DFT results

compound & symmetry & functional & result \\
\hline
HfTiF$_6$ & R-3m & r²SCAN+U & largest phonon frequency in the Brillouin zone 643 1/cm; phonon band centre 258 1/cm; Debye temperature from the first moment of the phonon density of states 495 K; max. phononic bandgap width 128 1/cm; zero-point energy (ZPE) 48.0 meV/atom; constant-volume specific heat (Cv, 298 K) 0.499 J/g·K \\
BaSr$_3$O$_4$ & Cmmm & r2SCAN & largest phonon frequency in the Brillouin zone 456 1/cm; highest longitudinal-optic mode frequency at the Brillouin zone centre 456 1/cm; phonon band centre 203 1/cm; Debye temperature from the first moment of the phonon density of states 390 K; max. phononic bandgap width 0 1/cm; zero-point energy (ZPE) 37.8 meV/atom \\
SrAlO(BO$_3$) & Pccn & r2SCAN & largest phonon frequency in the Brillouin zone 1411 1/cm; highest longitudinal-optic mode frequency at the Brillouin zone centre 1411 1/cm; phonon band centre 499 1/cm; Debye temperature from the first moment of the phonon density of states 957 K; max. phononic bandgap width 237 1/cm; zero-point energy (ZPE) 92.7 meV/atom \\
AgHg$_2$BS$_4$ & Pmn2$_1$ & r2SCAN & largest phonon frequency in the Brillouin zone 632 1/cm; highest longitudinal-optic mode frequency at the Brillouin zone centre 632 1/cm; phonon band centre 224 1/cm; Debye temperature from the first moment of the phonon density of states 431 K; max. phononic bandgap width 176 1/cm; zero-point energy (ZPE) 41.7 meV/atom \\
CuInSnS$_4$ & Imma & r2SCAN & largest phonon frequency in the Brillouin zone 353 1/cm; phonon band centre 197 1/cm; Debye temperature from the first moment of the phonon density of states 378 K; max. phononic bandgap width 0 1/cm; zero-point energy (ZPE) 36.6 meV/atom; constant-volume specific heat (Cv, 298 K) 0.376 J/g·K \\
ScAl$_3$N$_4$ & Cm & r2SCAN & largest phonon frequency in the Brillouin zone 869 1/cm; highest longitudinal-optic mode frequency at the Brillouin zone centre 869 1/cm; phonon band centre 484 1/cm; Debye temperature from the first moment of the phonon density of states 929 K; max. phononic bandgap width 21 1/cm; zero-point energy (ZPE) 90.1 meV/atom \\
Zn$_2$Fe$_3$RhO$_8$ & R-3m & r²SCAN+U & largest phonon frequency in the Brillouin zone 657 1/cm; phonon band centre 359 1/cm; Debye temperature from the first moment of the phonon density of states 688 K; max. phononic bandgap width 0 1/cm; zero-point energy (ZPE) 66.7 meV/atom; constant-volume specific heat (Cv, 298 K) 0.505 J/g·K \\
KNaLaTaO5 & P4/nmm & r2SCAN & largest phonon frequency in the Brillouin zone 856 1/cm; highest longitudinal-optic mode frequency at the Brillouin zone centre 856 1/cm; phonon band centre 300 1/cm; Debye temperature from the first moment of the phonon density of states 575 K; max. phononic bandgap width 68 1/cm; zero-point energy (ZPE) 55.7 meV/atom \\